Simulation summary

CsK3Na4Se2Te2 (space group I4mm) was studied in PET-OMat-S (machine-learned potential), where its Voigt–Reuss–Hill shear modulus equals 9.27 GPa, its Young's modulus (Voigt–Reuss–Hill average) equals 23.56 GPa, its max. Γ phonon freq. (computed cell) equals 200.9 1/cm, its energy relative to the composition-weighted average of K2Na2SeTe and Cs2Na2SeTe in their P4mm forms equals 6.351 meV per atom, its Poisson's ratio (Voigt–Reuss–Hill average) equals 0.270 and its longitudinal sound velocity vl (polycrystalline) equals 3.107 km/s.

Within PET-OMat-S (machine-learned potential), Mg4Nb4FeRu3Ni4 (space group P-43m) is found to have a Voigt–Reuss–Hill shear modulus of 46.34 GPa, a Young's modulus (Voigt–Reuss–Hill average) of 126.6 GPa, a max. Γ phonon freq. (computed cell) of 329.3 1/cm, an energy relative to the composition-weighted average of MgNbRuNi and MgNbFeNi in their F-43m forms of 0.227 meV per atom, a Poisson's ratio (Voigt–Reuss–Hill average) of 0.366 and a longitudinal sound velocity vl (polycrystalline) of 5.399 km/s.

Fe4Co5Al3 (space group Imm2) was studied in EAM (force field), where its Voigt–Reuss–Hill shear modulus equals 67.71 GPa, its Young's modulus (Voigt–Reuss–Hill average) equals 179.1 GPa, its max. Γ phonon freq. (computed cell) equals 358.4 1/cm, its energy relative to the composition-weighted average of Fe3Al and Co3Al in their Fm-3m forms equals -21.27 meV per atom, its Poisson's ratio (Voigt–Reuss–Hill average) equals 0.323 and its longitudinal sound velocity vl (polycrystalline) equals 6.170 km/s.

chalcopyrite CdGeP2 (space group I-42d) was studied in DFT-r2SCAN, where its Voigt–Reuss–Hill shear modulus equals 39.22 GPa, its Young's modulus (Voigt–Reuss–Hill average) equals 100.1 GPa, its C11 equals 113.4 GPa, its C12 equals 53.94 GPa, its C13 equals 58.57 GPa and its C33 equals 100.6 GPa.

Within MACE-MPA-0 (machine-learned potential), La2Co4SiGeN2 (space group Amm2) is found to have a Voigt–Reuss–Hill shear modulus of 60.88 GPa, a Young's modulus (Voigt–Reuss–Hill average) of 157.1 GPa, a max. Γ phonon freq. (computed cell) of 582.3 1/cm, an energy relative to the composition-weighted average of LaCo2GeN and LaCo2SiN in their Cmcm forms of 0.779 meV per atom, a Poisson's ratio (Voigt–Reuss–Hill average) of 0.290 and a longitudinal sound velocity vl (polycrystalline) of 5.188 km/s.

NiSnSb (space group Pmn21) was studied in MACE-MPA-0 (machine-learned potential) (remark: doubtful: it relaxed to a cell whose proportions differ from the given one's by over 8%), where its Voigt–Reuss–Hill shear modulus equals 29.45 GPa, its Young's modulus (Voigt–Reuss–Hill average) equals 78.87 GPa, its Poisson's ratio (Voigt–Reuss–Hill average) equals 0.339, its longitudinal sound velocity vl (polycrystalline) equals 3.922 km/s, its transverse wave speed cT in a polycrystalline solid equals 1.935 km/s and its Debye temperature (elastic) equals 234.2 K.

Hf5TiMo2N8 (space group P2/m) was studied in PET-OMat-S (machine-learned potential), where its Voigt–Reuss–Hill shear modulus equals 110.1 GPa, its Young's modulus (Voigt–Reuss–Hill average) equals 290.8 GPa, its max. Γ phonon freq. (computed cell) equals 551.5 1/cm, its Poisson's ratio (Voigt–Reuss–Hill average) equals 0.320, its longitudinal sound velocity vl (polycrystalline) equals 5.978 km/s and its transverse wave speed cT in a polycrystalline solid equals 3.073 km/s.

Within SevenNet-0 (machine-learned potential), Hf2NiSi2 (space group C2/m) is found to have a Voigt–Reuss–Hill shear modulus of 46.00 GPa, a Young's modulus (Voigt–Reuss–Hill average) of 126.3 GPa, a Poisson's ratio (Voigt–Reuss–Hill average) of 0.373, a longitudinal sound velocity vl (polycrystalline) of 4.761 km/s, a transverse wave speed cT in a polycrystalline solid of 2.144 km/s and a Debye temperature (elastic) of 287.7 K.

TiMnFeAl (space group F-43m) was studied in MACE-MPA-0 (machine-learned potential), where its Voigt–Reuss–Hill shear modulus equals 95.97 GPa, its Young's modulus (Voigt–Reuss–Hill average) equals 237.7 GPa, its C11 equals 247.1 GPa, its C12 equals 103.8 GPa, its C44 equals 116.8 GPa and its Poisson's ratio (Voigt–Reuss–Hill average) equals 0.238.

Ag2HgGeTe4 (space group I-4) was studied in PET-OMAD-S (machine-learned potential), where its Voigt–Reuss–Hill shear modulus equals 13.38 GPa, its Young's modulus (Voigt–Reuss–Hill average) equals 36.43 GPa, its C11 equals 55.50 GPa, its C12 equals 38.28 GPa, its C13 equals 38.08 GPa and its C33 equals 53.37 GPa.

BaPd2Au (space group R-3m) was studied in PET-OMat-S (machine-learned potential), where its Voigt–Reuss–Hill shear modulus equals 20.74 GPa, its Young's modulus (Voigt–Reuss–Hill average) equals 54.71 GPa, its C11 equals 132.7 GPa, its C12 equals 48.80 GPa, its C13 equals 8.02 GPa and its C33 equals 83.96 GPa.

CaZnCl4 (space group I41/a) was studied in SevenNet-0 (machine-learned potential), where its Voigt–Reuss–Hill shear modulus equals 11.91 GPa, its Young's modulus (Voigt–Reuss–Hill average) equals 32.00 GPa, its C11 equals 63.79 GPa, its C12 equals 27.68 GPa, its C13 equals 23.20 GPa and its C33 equals 40.32 GPa.